DFT results

compound  space group  case  functional  remark  result
orthorhombic NbTaO4  Cmmm  -  r2SCAN  doubtful: it includes the strain energy of another functional's geometry  enthalpy of formation -2.75 eV atom⁻¹
orthorhombic MoWO6  Amm2  at 4.5 GPa  vdW-DF2  -  mean atomic volume 14.4 Å³/atom